{"formula": "triclinic C₁₈H₁₂N₄", "sg": "P1̄, #2", "xc": "r2SCAN+D3(BJ)", "E_f [eV/atom]": 0.1}